When BaPbP (P-6m2) is calculated with DFT (PBEsol) (remark: without LO-TO splitting), the highest Γ-point phonon frequency is 198 1/cm.
When BaSrScNbO6 (P4/nmm) is calculated with DFT (PBE), the calculated direct band gap is 0.708 eV.
We ran PET-OMat-S (machine-learned potential) on PbGe3SeSTe2 (Pm) and found that its lowest optical phonon frequency at Γ (imaginary shown as negative) is 37.60 1/cm.
We ran DFT (PBE) on beta-CoAl (-0.5% (001) biaxial strain) and found that its calculated band gap is 0.00 eV. When unstrained CoAl (Pm-3m) is measured, the band gap is 0 eV (metallic, no gap).